monoclinic HfO2 (P21/c), N on O's site next to Nb on Hf's site, charge +1, spin 1/2, on the O site with 3 Hf at a mean 2.08 Å, about C1 symmetry, nucleus: Hf with 6 O at 2.04 to 2.24 Å and 1 N at 2.17 Å, 2.17 Å from the atom with the most spin; hybrid DFT (HSE06) (remark: hardly checked against measurements for such a metal; this charge is never the stable one; the isotropic part lacks core polarization); smallest-magnitude principal value of the ¹⁷⁷Hf hyperfine tensor: -15.8 MHz; hafnium-177 hyperfine interaction tensor eigenvalue with the middle absolute value: -18.4 MHz; ¹⁷⁷Hf HFC principal value Aii (greatest in magnitude): -19.8 MHz